Calculated properties

HSE06 gives Sc on C's site in 4H-SiC (P63mc) (on the 2b site with 4 Si neighbours at a mean 1.88 Å) a shortest Sc–C bond length, q = +3 of 2.17 Å, a Sc off-site displacement, q = +3 of 1.54 Å, a shortest Sc–C bond length, q = +2 of 2.18 Å, a Sc off-site displacement, q = +2 of 1.53 Å, a shortest Sc–C bond length, q = +1 of 2.17 Å and a Sc off-site displacement, q = +1 of 1.49 Å.